DFT results

- CoMnAsCl in P3m1, external pressure of 4 GPa: PBEsol lattice constant a 3.303 Å, density 6.622 g/cm³, mean distance to the nearest neighbour 2.361 Å, mean distance from the Cl site to its 6 nearest neighbours 2.511 Å